Calculated properties

- Ag6Pb3ZnFe2S12 in I-4: Boltzmann equation in r²SCAN (remark: without scattering by electrons or spins; metallic, and in good metals electrons carry most of the heat; the lattice part leaves out scattering by electrons, so may be too high) κL,max/κL,min at 300 K (r2SCAN, BTE) 1.19, lowest directional κL at 300 K (r2SCAN, phonon BTE) 0.62 W/(m K), κl,avg at T = 300 K (r²SCAN) 0.703 W/(m K)
- ZnGaAsS in R3m: Boltzmann equation in r²SCAN+rVV10 κL,max/κL,min at 300 K (r2SCAN, BTE) 1.05, lowest directional κL at 300 K (r2SCAN, phonon BTE) 21.67 W/(m K), mean fractional phonon linewidth ⟨Γ/ω⟩ at T = 300 K from vdW-corrected r²SCAN 1.4 %, κl,avg (300 K, phonon BTE, r2SCAN) 22.41 W/(m K)
- MgHgSn2P4 in I-4: Boltzmann equation in r²SCAN+rVV10 κL,max/κL,min at 300 K (r2SCAN, BTE) 1.25, lowest directional κL at 300 K (r2SCAN, phonon BTE) 3.84 W/(m K), mean fractional phonon linewidth ⟨Γ/ω⟩ at T = 300 K from vdW-corrected r²SCAN 0.9 %, κl,avg (300 K, phonon BTE, r2SCAN) 4.48 W/(m K)
- CaAsP2 in P-1: Boltzmann equation in r²SCAN (remark: without scattering by electrons) κL,max/κL,min at 300 K (r2SCAN, BTE) 1.81, lowest directional κL at 300 K (r2SCAN, phonon BTE) 2.85 W/(m K), κl,avg at T = 300 K (r²SCAN) 4.1 W/(m K)
- GdBiTe in P4/nmm: Boltzmann equation in r²SCAN (remark: without scattering by electrons or spins; metallic, and in good metals electrons carry most of the heat; the lattice part leaves out scattering by electrons, so may be too high) κL,max/κL,min at 300 K (r2SCAN, BTE) 3.52, lowest directional κL at 300 K (r2SCAN, phonon BTE) 1.56 W/(m K), κl,avg (300 K, phonon BTE, r2SCAN) 4.17 W/(m K), r2SCAN orientationally averaged lattice thermal conductivity κ_lat for 50 nm grains at 300 K 3 W/(m K)
- CuIn2AsTe2 in I-4m2: Boltzmann equation in r²SCAN (remark: without scattering by electrons) κL,max/κL,min at 300 K (r2SCAN, BTE) 1.45, lowest directional κL at 300 K (r2SCAN, phonon BTE) 6.70 W/(m K), κl,avg (300 K, phonon BTE, r2SCAN) 8.70 W/(m K)
- LiVF3 in R3c: Boltzmann equation in r²SCAN (remark: without scattering by spins) κL,max/κL,min at 300 K (r2SCAN, BTE) 1.09, lowest directional κL at 300 K (r2SCAN, phonon BTE) 3.34 W/(m K), κl,avg at T = 300 K (r²SCAN) 3.44 W/(m K)
- CaMg2As2 in P-3m1: Boltzmann equation in r²SCAN+rVV10 κL,max/κL,min at 300 K (r2SCAN, BTE) 1.21, lowest directional κL at 300 K (r2SCAN, phonon BTE) 6.42 W/(m K), mean fractional phonon linewidth ⟨Γ/ω⟩ at T = 300 K from vdW-corrected r²SCAN 1.0 %, κl,avg (300 K, phonon BTE, r2SCAN) 7.30 W/(m K)
- MgHfN2 in I41/amd: Boltzmann equation in r²SCAN κL,max/κL,min at 300 K (r2SCAN, BTE) 1.15, lowest directional κL at 300 K (r2SCAN, phonon BTE) 13.86 W/(m K), mean phonon Γ/ω at 300 K (r2SCAN BTE) 1.65 %, κl,avg (300 K, phonon BTE, r2SCAN) 15.27 W/(m K)
- In2AlBi3 in I-4m2: Boltzmann equation in r²SCAN+rVV10 (remark: without scattering by electrons; metallic, and in good metals electrons carry most of the heat; the lattice part leaves out scattering by electrons, so may be too high) κL,max/κL,min at 300 K (r2SCAN, BTE) 1.55, lowest directional κL at 300 K (r2SCAN, phonon BTE) 2.98 W/(m K), κl,avg (300 K, phonon BTE, r2SCAN) 4.06 W/(m K)
- Mg2HgTe3 in Cc: Boltzmann equation in r²SCAN+rVV10 κL,max/κL,min at 300 K (r2SCAN, BTE) 1.21, lowest directional κL at 300 K (r2SCAN, phonon BTE) 1.06 W/(m K), mean phonon Γ/ω at 300 K (r2SCAN BTE) 2.86 %, κl,avg (300 K, phonon BTE, r2SCAN) 1.18 W/(m K)
- VS3 in P21/m: Boltzmann equation in r²SCAN+rVV10 (remark: without scattering by spins) κL,max/κL,min at 300 K (r2SCAN, BTE) 10.54, lowest directional κL at 300 K (r2SCAN, phonon BTE) 1.25 W/(m K), mean phonon thermal conductivity κph at 300 K calculated using r2SCAN with van der Waals corrections 7.9 W/(m K)
- Mg30CdZnO32 in P4/mmm: Boltzmann equation in r²SCAN κL,max/κL,min at 300 K (r2SCAN, BTE) 1.06, lowest directional κL at 300 K (r2SCAN, phonon BTE) 20.42 W/(m K), mean phonon Γ/ω at 300 K (r2SCAN BTE) 0.94 %, κl,avg at T = 300 K (r²SCAN) 21.2 W/(m K)
- MgHgTe2 in R3m: Boltzmann equation in r²SCAN κL,max/κL,min at 300 K (r2SCAN, BTE) 1.53, lowest directional κL at 300 K (r2SCAN, phonon BTE) 1.32 W/(m K), average frequency-normalised phonon broadening at 300 K at the r2SCAN level 5.4 %, κl,avg (300 K, phonon BTE, r2SCAN) 1.78 W/(m K)
- MgBeSn2P4 in I-4: Boltzmann equation in r²SCAN κL,max/κL,min at 300 K (r2SCAN, BTE) 1.04, lowest directional κL at 300 K (r2SCAN, phonon BTE) 20.14 W/(m K), average frequency-normalised phonon broadening at 300 K at the r2SCAN level 0.5 %, κl,avg (300 K, phonon BTE, r2SCAN) 20.63 W/(m K)
- Er2GaSe in Cmcm: Boltzmann equation in r²SCAN+rVV10 (remark: without scattering by electrons; metallic, and in good metals electrons carry most of the heat; the lattice part leaves out scattering by electrons, so may be too high) κL,max/κL,min at 300 K (r2SCAN, BTE) 1.68, lowest directional κL at 300 K (r2SCAN, phonon BTE) 6.14 W/(m K), mean phonon thermal conductivity κph at 300 K calculated using r2SCAN with van der Waals corrections 8.8 W/(m K)
- Mn2FeTaO6 in R3: Boltzmann equation in r²SCAN (remark: without scattering by spins) κL,max/κL,min at 300 K (r2SCAN, BTE) 1.03, lowest directional κL at 300 K (r2SCAN, phonon BTE) 4.26 W/(m K), κl,avg (300 K, phonon BTE, r2SCAN) 4.29 W/(m K)
- In2BiP in I-42d: Boltzmann equation in r²SCAN+rVV10 (remark: without scattering by electrons) κL,max/κL,min at 300 K (r2SCAN, BTE) 1.18, lowest directional κL at 300 K (r2SCAN, phonon BTE) 4.88 W/(m K), κl,avg (300 K, phonon BTE, r2SCAN) 5.46 W/(m K), r²SCAN+rVV10 κl,avg at T = 300 K and grain size d = 20 nm 1.329 W/(m K)
- Er2GaTe in Cmcm: Boltzmann equation in r²SCAN (remark: without scattering by electrons; metallic, and in good metals electrons carry most of the heat; the lattice part leaves out scattering by electrons, so may be too high) κL,max/κL,min at 300 K (r2SCAN, BTE) 2.39, lowest directional κL at 300 K (r2SCAN, phonon BTE) 2.90 W/(m K), κl,avg at T = 300 K (r²SCAN) 5.58 W/(m K)
- Cu3AsSe2S2 in C2: Boltzmann equation in r²SCAN (remark: without scattering by electrons) κL,max/κL,min at 300 K (r2SCAN, BTE) 1.09, lowest directional κL at 300 K (r2SCAN, phonon BTE) 3.47 W/(m K), κl,avg (300 K, phonon BTE, r2SCAN) 3.61 W/(m K)
- Y2MnS4 in Cmc21: Boltzmann equation in r²SCAN (remark: without scattering by spins) κL,max/κL,min at 300 K (r2SCAN, BTE) 1.71, lowest directional κL at 300 K (r2SCAN, phonon BTE) 1.60 W/(m K), κl,avg at T = 300 K (r²SCAN) 2.06 W/(m K)
- Zn2SiTe4 in I-42m: Boltzmann equation in r²SCAN+rVV10 κL,max/κL,min at 300 K (r2SCAN, BTE) 1.45, lowest directional κL at 300 K (r2SCAN, phonon BTE) 4.73 W/(m K), mean fractional phonon linewidth ⟨Γ/ω⟩ at T = 300 K from vdW-corrected r²SCAN 1.0 %, κl,avg (300 K, phonon BTE, r2SCAN) 5.43 W/(m K)
- Sc4Ga2O in I4/mmm: Boltzmann equation in r²SCAN (remark: without scattering by electrons; metallic, and in good metals electrons carry most of the heat; the lattice part leaves out scattering by electrons, so may be too high) κL,max/κL,min at 300 K (r2SCAN, BTE) 2.92, r2SCAN phonon thermal conductivity κph in the direction of poorest heat conduction at 300 K 2.87 W/(m K), κl,avg (300 K, phonon BTE, r2SCAN) 6.55 W/(m K)
- NbSe4 in P-1: Boltzmann equation in r²SCAN+rVV10 (remark: without scattering by electrons) κL,max/κL,min at 300 K (r2SCAN, BTE) 12.70, lowest directional κL at 300 K (r2SCAN, phonon BTE) 0.97 W/(m K), κl,avg (300 K, phonon BTE, r2SCAN) 5.01 W/(m K)
- Ba2ScSbO6 in Fm-3m: Boltzmann equation in r²SCAN κL,max/κL,min at 300 K (r2SCAN, BTE) 1.00, lowest directional κL at 300 K (r2SCAN, phonon BTE) 8.98 W/(m K), average frequency-normalised phonon broadening at 300 K at the r2SCAN level 1.5 %, κl,avg (300 K, phonon BTE, r2SCAN) 8.98 W/(m K)
- V8O in P42/mnm: Boltzmann equation in r²SCAN (remark: without scattering by electrons; metallic, and in good metals electrons carry most of the heat; the lattice part leaves out scattering by electrons, so may be too high) κL,max/κL,min at 300 K (r2SCAN, BTE) 1.97, r2SCAN phonon thermal conductivity κph in the direction of poorest heat conduction at 300 K 29.22 W/(m K), κl,avg (300 K, phonon BTE, r2SCAN) 38.68 W/(m K)
- chalcopyrite AgGaTe2: Boltzmann equation in r²SCAN κL,max/κL,min at 300 K (r2SCAN, BTE) 1.02, lowest directional κL at 300 K (r2SCAN, phonon BTE) 1.69 W/(m K), average frequency-normalised phonon broadening at 300 K at the r2SCAN level 3.1 %, κl,avg (300 K, phonon BTE, r2SCAN) 1.70 W/(m K) [expt.: thermal conductivity = 1 W/(m K) (chalcopyrite, 300 K)]
- Ce3Pt3Bi4 in I-43d: Boltzmann equation in r²SCAN (remark: without scattering by electrons or spins; metallic, and in good metals electrons carry most of the heat; the lattice part leaves out scattering by electrons, so may be too high) κL,max/κL,min at 300 K (r2SCAN, BTE) 1.00, lowest directional κL at 300 K (r2SCAN, phonon BTE) 1.06 W/(m K), κl,avg at T = 300 K (r²SCAN) 1.06 W/(m K)
- Li2Cd5O5 in C2/m: Boltzmann equation in r²SCAN (remark: without scattering by electrons; metallic, and in good metals electrons carry most of the heat; the lattice part leaves out scattering by electrons, so may be too high) κL,max/κL,min at 300 K (r2SCAN, BTE) 2.34, lowest directional κL at 300 K (r2SCAN, phonon BTE) 1.67 W/(m K), κl,avg at T = 300 K (r²SCAN) 2.94 W/(m K)
- In2AlAs3 in I-4m2: Boltzmann equation in r²SCAN+rVV10 κL,max/κL,min at 300 K (r2SCAN, BTE) 1.58, lowest directional κL at 300 K (r2SCAN, phonon BTE) 12.76 W/(m K), mean fractional phonon linewidth ⟨Γ/ω⟩ at T = 300 K from vdW-corrected r²SCAN 0.7 %, κl,avg (300 K, phonon BTE, r2SCAN) 17.73 W/(m K)
- Mn3FeS6 in R-3: Boltzmann equation in r²SCAN (remark: without scattering by electrons or spins; metallic, and in good metals electrons carry most of the heat; the lattice part leaves out scattering by electrons, so may be too high) κL,max/κL,min at 300 K (r2SCAN, BTE) 1.45, lowest directional κL at 300 K (r2SCAN, phonon BTE) 1.63 W/(m K), κl,avg at T = 300 K (r²SCAN) 2.12 W/(m K)
- TlMn2Se4 in P2/m: Boltzmann equation in r²SCAN (remark: without scattering by electrons or spins; metallic, and in good metals electrons carry most of the heat; the lattice part leaves out scattering by electrons, so may be too high) κL,max/κL,min at 300 K (r2SCAN, BTE) 5.21, lowest directional κL at 300 K (r2SCAN, phonon BTE) 0.26 W/(m K), κl,avg at T = 300 K (r²SCAN) 0.891 W/(m K)